compound, space group, case, method, remark, result
CuO, F-43m, -1.2% uniaxial strain along [110], HSE06, -, computed E_g 0.00 eV
ScYAlN3, P-3m1, -, LDA, -, mean atomic volume 11.0 Å³/atom
Na2Cu2SnTe4, C2/m, -, HSE06, -, DOS within ~0.2 eV of E_F 0.236 states/eV per atom
Ga3Al4P6Sb, R3m, -, LDA, doubtful: it includes the strain energy of another functional's geometry, ΔH_f -0.43 eV/atom
Ta3Pd, Pm-3n, -, r²SCAN-L, -, DOS within ~0.2 eV of E_F 1.062 states/eV per atom
SnC, P3m1, -, PBEsol, doubtful, average high-frequency dielectric constant 10.08; zero-frequency electronic refractive index (directional average) 3.175
V5Si, R-3m, -, PBEsol, -, density ρ 5.999 g/cm^3; mean nearest-neighbor separation 2.498 Å; unit-cell edge length a 4.683 Å; c lattice constant 12.36 Å; average distance from the V site to its first coordination shell 2.671 Å
Ag2ZnCl4, I-4, -, PBEsol, -, mean atomic volume 24.9 Å³/atom